Simulation summary

crystal & space group & theory & quasi-harmonic atomic volume at 300 K (HSE06) [A^3/atom] & degree of cancellation of the positive part of the thermal expansion by negative-γ phonon modes at 300 K with the HSE06 hybrid functional [%] \\
\hline
ordered Hg$_{0.25}$Cd$_{0.75}$Te & P-43m & first-order quasi-harmonic phonons in HSE06 (with r2SCAN's k-mesh correction) & 35.58 & 32 \\
Al$_{11}$O$_{15}$N & P1 & first-order quasi-harmonic phonons in HSE06 (with r2SCAN's k-mesh correction) & 9.25 & 0.00 \\